Simulation summary

According to DFT-r2SCAN, the neutral Cu interstitial in rhombohedral Gd6BiO12 (R-3) (38-atom supercell, referenced to the pure elements) (remark: doubtful: the run may have ended in a false, metastable or unconverged electronic or spin state) has a defect formation energy of -1.12 eV.
According to BLYP, a neutral vacancy on the Ni sublattice in monoclinic Ca2NiSn2 (C2/m) (30-atom supercell, referenced to the pure elements) (remark: doubtful: it includes the strain energy of another functional's geometry) has a defect formation energy of 0.74 eV.
According to DFT-HSE06, a neutral Al-on-Pt antisite in cubic V6PtAl (Pm-3) (32-atom supercell, referenced to the pure elements) (remark: doubtful: it includes the strain energy of another functional's geometry) has a defect formation energy of 1.63 eV.
At the DFT-HSE06 level, a neutral vacancy on the Zr sublattice (site 2 of 3) in monoclinic Zr8NO3 (C2/m) (36-atom supercell, referenced to the pure elements) (remark: doubtful: it includes the strain energy of another functional's geometry) shows a defect formation energy of 3.22 eV.
According to DFT-HSE06, a neutral Sc vacancy (next to 1 B and 5 Cl) in Sc4BBrCl4 (C2/m) (30-atom cell, from the pure elements) (remark: doubtful: it includes the strain energy of another functional's geometry) has a defect formation energy of 1.36 eV.
At the DFT-HSE06 level, a neutral vacancy on the Sn sublattice (3-fold site) in triclinic Ca3Pd2Sn3 (P-1) (32-atom supercell, referenced to the pure elements) (remark: doubtful: it includes the strain energy of another functional's geometry) shows a defect formation energy of 2.16 eV.
At the DFT (LDA) level, the neutral N interstitial in tetragonal CaNiCuSi2 (I-4m2) (25-atom supercell, referenced to the pure elements) (remark: doubtful: it includes the strain energy of another functional's geometry) shows a defect formation energy of -1.46 eV.
According to DFT-r2SCAN, a neutral La-on-Pd antisite (site 3 of 3) in Ca3La3Pd4 (C2) (30-atom cell, from the pure elements) has a defect formation energy of 2.89 eV.
According to DFT (LDA), a neutral vacancy on the Sb sublattice in tetragonal Ga4As3Sb (I-42m) (40-atom supercell, referenced to the pure elements) (remark: doubtful: it includes the strain energy of another functional's geometry) has a defect formation energy of 3.35 eV.
According to DFT-HSE06, a neutral vacancy on the Pb sublattice (site 2 of 6) in orthorhombic Pb8Se3Te5 (Pmm2) (32-atom supercell, referenced to the pure elements) (remark: doubtful: it includes the strain energy of another functional's geometry) has a defect formation energy of 2.39 eV.
According to DFT-r2SCAN, a neutral vacancy on the Fe sublattice in cubic TaFe2Sn (Fm-3m) (32-atom supercell, referenced to the pure elements) (remark: not the ground state) has a defect formation energy of 0.21 eV.
According to r2SCAN+rVV10+SOC, a neutral Si-on-Au antisite (site 1 of 3) in La2Au4Al3Si (P-4m2) (30-atom cell, from the pure elements) (remark: doubtful: it includes the strain energy of another functional's geometry) has a defect formation energy of 0.58 eV.
At the PET-OMat-S (machine-learned potential) level, a neutral V-on-Co antisite in VCo2Ga3 (P4/mmm) (24-atom cell, from the pure elements) shows a defect formation energy of 1.03 eV.
At the DFT-HSE06 level, a neutral vacancy on the Ga sublattice (site 3 of 3) in monoclinic Ga2Al2PAs3 (Cm) (32-atom supercell, referenced to the pure elements) (remark: doubtful: it includes the strain energy of another functional's geometry) shows a defect formation energy of 4.58 eV.
At the SOGGA level, a neutral vanadium-on-Ta antisite (next to 1 Hf, 3 Ta and 12 V) in trigonal HfTa3V8 (P3m1) (36-atom supercell, referenced to the pure elements) (remark: doubtful: it includes the strain energy of another functional's geometry) shows a defect formation energy of 0.89 eV.
According to PET-OMAD-S (machine-learned potential), a neutral vacancy on the C sublattice (next to 1 Nb and 5 Zr) in orthorhombic Zr3NbC4 (Cmmm) (32-atom supercell, referenced to the pure elements) has a defect formation energy of 1.23 eV.